DFT results

## WReTe<sub>4</sub> (space group P-1, #2), 2D sheet, 2-layer-thick film
LDA results
work function: 4.61 eV